First-principles data

[r2SCAN+U shifted to the HSE06 gap] triclinic CuNi2Ti3P6O24 in No. 1: RI (long-wavelength limit) = 1.76, electronic part of the relative permittivity (εel) = 3.12, refractive index at 589 nm = 1.79, Δn (long-wavelength limit) = 0.021, refractive-index anisotropy at 589 nm = 0.021, Abbe no. = 38